Computed values

A Co-for-Hf substitution (Co_Hf) in ZrHfO4 [Pc] (polar orthorhombic phase, Hf and Zr in alternate (001) planes, charge -3, spin 1, about C1 symmetry, nucleus: Zr with 7 O at 1.97 to 2.29 Å, 3.15 Å from the atom with the most spin) was studied in DD-PBE0 on HSE06 geometries (remark: not checked against measurements), where its ⁹¹Zr nuclear quadrupole coupling constant (NQCC) equals -40.2 MHz.